First-principles data

m-zirconia, substitutional Ta on the Zr site (Ta_{Zr}), charge 0, spin 1/2, about C1 symmetry, nucleus: Zr with 7 O at 2.05 to 2.28 Å, 3.44 Å from the atom with the most spin by PBEsol on HSE06 geometries (remark: hardly checked against measurements for such a metal; the isotropic part lacks core polarization) => Zr-91 spin-dipolar hyperfine constant A_dip (A∥ = A_iso + 2A_dip) 0.83 MHz